First-principles data

At the DFT-r2SCAN level, a (213) slab of Sn2BeMgP4 (I-4, #82) (remark: may be polar) shows a specific surface energy of 0.9 J/m².
According to r2SCAN+rVV10, a (132) slab of BeHg4Se5 (I-4, #82) has a specific surface energy of 0.4 J/m².
According to r2SCAN+rVV10, the (102) surface of Cu2CdSnTe4 (I-42m) has a specific surface energy of 0.5 J/m².
At the DFT-r2SCAN level, a (11-1) slab of Ag2RuSc8 (C2/m, #12) shows a specific surface energy of 1.4 J/m².
At the DFT-r2SCAN level, the (10-10) surface of Ni3InGa2 (P6/mmm) (no spin) shows a specific surface energy of 1.5 J/m².
According to DFT-r2SCAN, a (021) slab of Ga3Mg5K (Cmcm, #63) (remark: perhaps lowered by a distortion) has a specific surface energy of 0.6 J/m².
At the DFT-r2SCAN level, a (311) slab of spinel zinc cobaltite (nonmagnetic calculation) (remark: may be polar) shows a specific surface energy of 2.1 J/m².
According to r2SCAN+rVV10, the (100) surface of Y2SiTe (I41/amd) has a specific surface energy of 0.7 J/m².
According to DFT-r2SCAN, a (103) slab of Nb2LaLi2O7 (I4/mmm, #139) has a specific surface energy of 1.0 J/m².
According to DFT-r2SCAN, a (11-1) slab of SnBaI4 (P2/c, #13) has a specific surface energy of 0.1 J/m².
At the r2SCAN+rVV10 level, the (213) surface of NaYMo2O8 (I-4) shows a specific surface energy of 0.9 J/m².
At the DFT-r2SCAN level, a (111) slab of Rh2BeO4 (Pnma, #62) (remark: may be polar) shows a specific surface energy of 2.0 J/m².
According to DFT-r2SCAN, a (111) slab of Pd3MnGe2 (Pnma, #62) has a specific surface energy of 1.2 J/m².
According to DFT-r2SCAN, a (131) slab of In2Mg3S6 (C2/m, #12) has a specific surface energy of 0.4 J/m².
According to r2SCAN+rVV10, a (01-15) slab of Al2BiNdO6 (R3, #146) has a specific surface energy of 1.7 J/m².
At the r2SCAN+rVV10 level, the (01-12) surface of TlSbF6 (R-3) shows a specific surface energy of 0.2 J/m².
According to r2SCAN+rVV10, a (110) slab of AlHg2CuSe4 (I-42m, #121) has a specific surface energy of 0.5 J/m².
At the DFT-r2SCAN level, a (111) slab of Ti6ON2 (P4_2/mnm, #136) shows a specific surface energy of 2.5 J/m².
According to r2SCAN+rVV10, a (11-20) slab of CuKSe (P6_3/mmc, #194) has a specific surface energy of 0.5 J/m².
At the DFT-r2SCAN level, a (311) slab of Mg6GeO8 (Fm-3m, #225) (remark: may be polar) shows a specific surface energy of 2.2 J/m².
At the DFT-r2SCAN level, a (100) slab of cubic strontium titanium oxide (Pm-3m, #221) shows a specific surface energy of 1.4 J/m².
At the DFT-r2SCAN level, the (10-1) surface of Rb2TeF7 (C2/c) (remark: perhaps lowered by a distortion) shows a specific surface energy of 0.1 J/m².
At the DFT-r2SCAN level, a (131) slab of CoVB3 (Cmcm, #63) (nonmagnetic calculation) shows a specific surface energy of 2.5 J/m².
At the r2SCAN+rVV10 level, a (100) slab of AlMn4V3 (Im-3m, #229) shows a specific surface energy of 2.4 J/m².
At the DFT-r2SCAN level, a (20-1) slab of InGeO3 (C2/m, #12) shows a specific surface energy of 0.9 J/m².
At the DFT-r2SCAN level, a (11-21) slab of Al3CuSc3Si2 (P-62m, #189) shows a specific surface energy of 1.4 J/m².
According to DFT-r2SCAN, a (0001) slab of SnHf2 (P6_3/mmc, #194) has a specific surface energy of 1.7 J/m².
According to DFT-r2SCAN, a (100) slab of Nb4SrK3O12 (Im-3m, #229) has a specific surface energy of 1.1 J/m².
According to DFT-r2SCAN, a (100) slab of Ga2Sr2S5 (Pbca, #61) (remark: may be polar) has a specific surface energy of 0.7 J/m².
At the DFT-r2SCAN level, a (210) slab of Cu2ThAs2 (Pnma, #62) shows a specific surface energy of 1.0 J/m².
According to DFT-r2SCAN, a (011) slab of MgNa2SiO4 (Pc, #7) (remark: may be polar) has a specific surface energy of 1.0 J/m².
At the DFT-r2SCAN level, a (120) slab of Sc4Th (Cmmm, #65) shows a specific surface energy of 1.4 J/m².